First-principles data

We ran PET-OMat-S (machine-learned potential) on SiO2 (Pna2_1, no. 33) (uniaxial strain ∥ [010]: +1.2%) and found that its energy relative to the unstrained structure is 0.397 meV atom⁻¹ and its uniaxial normal stress (compression negative) is 0.675 GPa. When In3GaP3As (R3m, no. 160) ((0001) biaxial strain, ε = +2%) is calculated with PBE, the energy relative to the unstrained structure is 7.713 meV atom⁻¹ and the direction-averaged in-plane stress σ_ip (positive for tension) is 2.314 GPa. We ran PBE on TaTi3Si4 (Pmmm, no. 47) ((001) biaxial strain, ε = +1.6%) and found that its average volume per atom is 15.3 Å^3/atom. As measured, TiO2 (anatase, I41/amd) at ambient pressure has an electron mass of 1 m_e (approximate). When rutile TiO2 (P42/mnm) (at 3 GPa) is calculated with GFN1-xTB (tight binding), the CBM effective mass is 1.11 mₑ. We ran PBEsol on PtPdGeSi (Pmn2_1, no. 31) (cell parameters taken from PtNiGeSi) and found that its DOS at the Fermi level is 0.236 states/eV per atom. When GeTiO4 (Pmn2_1, no. 31) is calculated with GLLB-SC, the CBM effective mass is 0.72 mₑ. When a 2D sheet of CuSnO2 (+2% uniaxial strain along the shortest lattice vector) is calculated with PBE+D3(BJ) (remark: doubtful), the electronic density of states near the Fermi level (within about 0.2 eV) is 0.245 states/eV per atom and the energy relative to the unstrained structure is 2.343 meV atom⁻¹. Experimentally, BaTiO3 (P4mm) has an electron mass of 6.5 m_e. When orthorhombic BaTiO3 is calculated with PBEsol, the CBM effective mass is 0.68 mₑ.